## Bi$_8$SnSi$_7$O$_{28}$ (Cm)
r²SCANh results
magnetization M: 0.00 μB/atom

## Ga2GeSiSb2 (P3m1)
r²SCAN+rVV10 results
magnetization M: 0.00 μB/atom

## CaTi$_3$N$_4$ (Pm$\bar{3}$m)
r²SCAN+rVV10 results
magnetization M: 0.00 μB/atom

## NaTb$_3$Se$_4$ (Pm$\bar{3}$m)
r²SCAN+rVV10 results
remark: 4f moments left out
magnetization M: 0.00 μB/atom

## Zr$_6$Sb$_2$N (C2/m)
PBEsol results
magnetization M: 0.00 μB/atom

## LaPtAl3 (I4mm)
r²SCAN results
magnetization M: 0.00 μB/atom

## CeCu2Ge2 (I4/mmm)
r²SCAN results
remark: the magnetic order is undecided
magnetization M: 0.00 μB/atom

## In6Te7 (P21/m)
r²SCAN+rVV10 results
magnetization M: 0.00 μB/atom

## Ag$_3$Hg$_2$In$_3$Se$_8$ (P$\bar{4}$)
r²SCAN+rVV10 results
magnetization M: 0.00 μB/atom

## Zr3Fe8Al (R3m)
r²SCAN results
magnetization M: 1.24 μB/atom

## SrHfAs$_2$ (R$\bar{3}$m)
r²SCAN+rVV10 results
magnetization M: 0.00 μB/atom

## Sn$_4$SbTe$_7$ (P$\bar{3}$m1)
vdW-DF3-opt2 results
magnetization M: 0.00 μB/atom

## GdBrF$_2$ (P2$_1$/m)
r²SCAN results
remark: the magnetic order is undecided
magnetization M: 1.75 μB/atom

## T2-MgAl$_2$C$_2$ (P$\bar{3}$m1)
HSEsol results
magnetization M: 0.00 μB/atom

## Th$_2$TiO$_6$ (P2$_1$2$_1$2$_1$)
r²SCAN+U results
magnetization M: 0.00 μB/atom

## LiAlGeTe4 (I-4)
r²SCAN+rVV10 results
magnetization M: 0.00 μB/atom

## BaPtBi (P$\bar{6}$m2)
r²SCAN+rVV10 results
magnetization M: 0.00 μB/atom

## CaZr(BO$_3$)$_2$ (R$\bar{3}$)
HSE06 results
magnetization M: 0.00 μB/atom

## PdAuIn$_2$ (Fm$\bar{3}$m)
r²SCAN results
magnetization M: 0.00 μB/atom

## TaW$_2$B$_4$ (Immm)
r²SCAN+rVV10 results
magnetization M: 0.00 μB/atom

## TiTa$_5$C$_3$ (C2/m)
r²SCAN results
magnetization M: 0.00 μB/atom

## BiSb$_7$Te$_{12}$ (C2/m)
r²SCAN+D4 results
magnetization M: 0.00 μB/atom

## Ta4Ni2N (Fd-3m)
r²SCAN results
magnetization M: 0.00 μB/atom

## HfTa$_2$B$_2$ (Immm)
r²SCAN results
magnetization M: 0.00 μB/atom